Computed values

r2SCAN gives Al₄MgNi in No. 63 a number of electrons in occupied 3d states per Ni atom of 9.0, a Ni 3d-band center vs. E_F (occupied states) of -2.55 eV, a number of electrons in occupied 3p states per Al atom of 2.4 and an Al 3p-band center vs. E_F (occupied states) of -3.77 eV.
r2SCAN+rVV10 gives Er₄Po₃S₄ in No. 12 a number of electrons in occupied 5d states per Er atom of 1.9, a number of electrons in occupied 6p states per Po atom of 4.3, an occupied Po 6p band center relative to the valence band maximum of -1.98 eV, a number of electrons in occupied 3p states per S atom of 4.7 and an occupied S 3p band center relative to the valence band maximum of -2.90 eV.
r2SCAN gives Zr3IrGa5 in P-62m a number of electrons in occupied 4d states per Zr atom of 3.0, a Zr 4d-band center vs. E_F (occupied states) of -2.60 eV, a number of electrons in occupied 5d states per Ir atom of 8.0, an Ir 5d-band center vs. E_F (occupied states) of -3.60 eV, a number of electrons in occupied 4s states per Ga atom of 1.0 and a Ga 4s-band center vs. E_F (occupied states) of -7.71 eV.
r2SCAN predicts that Ga₃La₂Ni₂Zn in No. 65 has a number of electrons in occupied 3d states per Zn atom of 9.9, a Zn 3d-band center vs. E_F (occupied states) of -7.38 eV, a number of electrons in occupied 4s states per Ga atom of 1.2, a Ga 4s-band center vs. E_F (occupied states) of -6.39 eV, a number of electrons in occupied 4p states per Ga atom of 2.3 and a Ga 4p-band center vs. E_F (occupied states) of -2.29 eV.
r2SCAN+rVV10 predicts that C₇H₄N₂O₂Se in No. 4 has a number of electrons in occupied 2p states per C atom of 2.7, an occupied C 2p band center relative to the valence band maximum of -4.60 eV, a number of electrons in occupied 1s states per H atom of 0.7, an occupied H 1s band center relative to the valence band maximum of -5.79 eV, a number of electrons in occupied 2p states per O atom of 4.4 and an occupied O 2p band center relative to the valence band maximum of -3.57 eV.
r2SCAN predicts that ordered YZn₂Ga₁.₅Al₀.₅ in No. 115 has a number of electrons in occupied 4d states per Y atom of 2.3, an Y 4d-band center vs. E_F (occupied states) of -2.36 eV, a number of electrons in occupied 3d states per Zn atom of 9.9, a Zn 3d-band center vs. E_F (occupied states) of -7.78 eV, a number of electrons in occupied 4s states per Ga atom of 1.3 and a Ga 4s-band center vs. E_F (occupied states) of -6.98 eV.
r2SCAN predicts that LiMgPdSn-type CoFeGaMn has a number of electrons in occupied 3d states per Mn atom of 5.7, a Mn 3d-band center vs. E_F (occupied states) of -2.61 eV, a number of electrons in occupied 3d states per Fe atom of 6.8, a Fe 3d-band center vs. E_F (occupied states) of -2.65 eV, a number of electrons in occupied 3d states per Co atom of 7.9 and a Co 3d-band center vs. E_F (occupied states) of -2.10 eV.
r2SCAN predicts that AuY₃Zn in No. 63 has a number of electrons in occupied 4d states per Y atom of 2.2, an Y 4d-band center vs. E_F (occupied states) of -1.75 eV, a number of electrons in occupied 5d states per Au atom of 9.6, an Au 5d-band center vs. E_F (occupied states) of -5.07 eV, a number of electrons in occupied 3d states per Zn atom of 9.9 and a Zn 3d-band center vs. E_F (occupied states) of -7.36 eV.
r2SCAN gives V4AlC2As in P-6m2 a number of electrons in occupied 3d states per V atom of 3.9, a V 3d-band center vs. E_F (occupied states) of -2.80 eV, a number of electrons in occupied 3p states per Al atom of 2.3, an Al 3p-band center vs. E_F (occupied states) of -3.31 eV, a number of electrons in occupied 2p states per C atom of 3.3 and a C 2p-band center vs. E_F (occupied states) of -4.66 eV.
r2SCAN+U+rVV10 gives Ag₂Br₆CrNa in No. 146 a number of electrons in occupied 4d states per Ag atom of 9.9, an occupied Ag 4d band center relative to the valence band maximum of -2.10 eV, a number of electrons in occupied 3d states per Cr atom of 4.5, an occupied Cr 3d band center relative to the valence band maximum of -2.88 eV, a number of electrons in occupied 4p states per Br atom of 5.5 and an occupied Br 4p band center relative to the valence band maximum of -2.50 eV.
r2SCAN gives CLa₂NiPd in No. 123 a number of electrons in occupied 4d states per Pd atom of 9.3, a Pd 4d-band center vs. E_F (occupied states) of -3.06 eV, a number of electrons in occupied 2p states per C atom of 3.3 and a C 2p-band center vs. E_F (occupied states) of -3.10 eV.
r2SCAN predicts that AuNiSr₃ in No. 12 has a number of electrons in occupied 3d states per Ni atom of 9.1, a Ni 3d-band center vs. E_F (occupied states) of -1.69 eV, a number of electrons in occupied 5d states per Au atom of 9.9 and an Au 5d-band center vs. E_F (occupied states) of -4.66 eV.
r2SCAN+rVV10 gives Ba₂CeSe₆U in No. 14 a number of electrons in occupied 5p states per Ba atom of 6.0, a Ba 5p-band center vs. E_F (occupied states) of -13.55 eV, a number of electrons in occupied 5d states per Ce atom of 1.9, a number of electrons in occupied 4f states per Ce atom of 1.3, a Ce 4f-band center vs. E_F (occupied states) of -0.32 eV and a number of electrons in occupied 6d states per U atom of 2.7.
r2SCAN predicts that In₃IrSr in No. 11 has a number of electrons in occupied 5d states per Ir atom of 8.3, an Ir 5d-band center vs. E_F (occupied states) of -2.27 eV, a number of electrons in occupied 5s states per In atom of 1.2, an In 5s-band center vs. E_F (occupied states) of -5.53 eV, a number of electrons in occupied 5p states per In atom of 2.2 and an In 5p-band center vs. E_F (occupied states) of -2.87 eV.
r2SCAN+rVV10 predicts that As₆BaSr₈ in No. 148 has a number of electrons in occupied 5p states per Ba atom of 6.0, an occupied Ba 5p band center relative to the valence band maximum of -13.50 eV, a number of electrons in occupied 4s states per As atom of 1.8, an occupied As 4s band center relative to the valence band maximum of -9.30 eV, a number of electrons in occupied 4p states per As atom of 5.0 and an occupied As 4p band center relative to the valence band maximum of -1.27 eV.
r2SCAN+rVV10 gives IrLa₆S₂Se₃ in No. 12 a number of electrons in occupied 5d states per La atom of 2.1, a La 5d-band center vs. E_F (occupied states) of -3.11 eV, a number of electrons in occupied 4f states per La atom of 0.2, a La 4f-band center vs. E_F (occupied states) of -2.54 eV, a number of electrons in occupied 5d states per Ir atom of 8.0 and an Ir 5d-band center vs. E_F (occupied states) of -2.66 eV.
r2SCAN+rVV10 gives (C6H18N2)Cl2 in P-1 a number of electrons in occupied 2p states per C atom of 3.1, an occupied C 2p band center relative to the valence band maximum of -4.83 eV, a number of electrons in occupied 1s states per H atom of 0.6, an occupied H 1s band center relative to the valence band maximum of -4.96 eV, a number of electrons in occupied 2p states per N atom of 3.0 and an occupied N 2p band center relative to the valence band maximum of -6.36 eV.
r2SCAN predicts that ordered Mg₂PdIn₀.₅Al₀.₅ in No. 187 has a number of electrons in occupied 4d states per Pd atom of 9.5, a Pd 4d-band center vs. E_F (occupied states) of -3.50 eV, a number of electrons in occupied 5s states per In atom of 1.4, an In 5s-band center vs. E_F (occupied states) of -5.83 eV, a number of electrons in occupied 5p states per In atom of 3.0 and an In 5p-band center vs. E_F (occupied states) of -2.62 eV.
r2SCAN gives Np₂Si₄Tc₃ in No. 14 a number of electrons in occupied 6d states per Np atom of 2.8, a Np 6d-band center vs. E_F (occupied states) of -3.26 eV, a number of electrons in occupied 5f states per Np atom of 4.1, a Np 5f-band center vs. E_F (occupied states) of -0.93 eV, a number of electrons in occupied 4d states per Tc atom of 6.2 and a Tc 4d-band center vs. E_F (occupied states) of -2.51 eV.
r2SCAN predicts that NaPbTi2O6 in C2/c has a number of electrons in occupied 6s states per Pb atom of 1.4, a Pb 6s-band center vs. E_F (occupied states) of -6.70 eV, a number of electrons in occupied 6p states per Pb atom of 0.9, a Pb 6p-band center vs. E_F (occupied states) of -4.79 eV, a number of electrons in occupied 3d states per Ti atom of 2.0 and a Ti 3d-band center vs. E_F (occupied states) of -4.28 eV.
r2SCAN+U gives BaFe₂Nb₄O₁₄ in No. 2 a number of electrons in occupied 2p states per O atom of 4.9 and an occupied O 2p band center relative to the valence band maximum of -2.17 eV.
r2SCAN predicts that NZP-type BaO₂₄P₆Zr₄ has a number of electrons in occupied 2p states per O atom of 5.0 and an occupied O 2p band center relative to the valence band maximum of -2.53 eV.
r2SCAN gives CuRu₂Y₄Zn in No. 166 a number of electrons in occupied 3d states per Zn atom of 9.9 and a Zn 3d-band center vs. E_F (occupied states) of -7.46 eV.
r2SCAN+U predicts that BaCaCuF₆ in No. 74 has a number of electrons in occupied 5p states per Ba atom of 6.0, an occupied Ba 5p band center relative to the valence band maximum of -10.41 eV, a number of electrons in occupied 3d states per Cu atom of 9.1, an occupied Cu 3d band center relative to the valence band maximum of -2.87 eV, a number of electrons in occupied 2p states per F atom of 5.8 and an occupied F 2p band center relative to the valence band maximum of -3.01 eV.